Computed values

At the HSE06 hybrid DFT level, monoclinic silicon (P2$_1$/m) shows a calculated minimum vertical band gap of 0.828 eV. In the lab, Si (Fd-3m) shows a smallest direct gap of 3.37 eV (0 K, at Gamma point).